When tetragonal ordered Li₀.₅K₁.₅S (space group P4̄m2) is calculated with HSE06, the computed smallest direct gap is 3.495 eV.